Crystal & Case & Functional & Remark & Energy of the reaction-path starting point relative to the neutral dangling bond and H$_{2}$ at infinite separation [eV] & Transition-state energy relative to the isolated neutral dangling bond and gas-phase H$_{2}$ [eV] & Final-state energy, E$_{FS}$, with the bare neutral dangling bond and H$_{2}$ in the gas phase as the energy zero [eV] & Total-energy change from separated reactants to separated products [eV] \\
\hline
N dangling bond bonded to two Si and one Ga, close to the interface of Si$_{3}$N$_{4}$ on polar Al$_{0.25}$Ga$_{0.75}$N faces & 1.1 Å into the amorphous Si3N4 from interface 1, the metal face, (0001), of Al0.25Ga0.75N against Si3N4, total charge 0, reaction: N• + H2 → N-H + H & HISS & one path at one site in one model; the released atom ends up bonded, not free; not checked against measurements & 1.83 & 2.00 & -0.03 & 0.20 \\
SiO2 on Si(001) (model 3) & Si dangling bond (backed by three Si, a model of the Pb1 centre) near the interface, 1.0 Å into the Si from interface 1, total charge 0, reaction: Si• + H2 → Si-H + H & HSE06 & one path at one site in one model; this method missed its lab check & 0.17 & 1.39 & 1.24 & 1.22 \\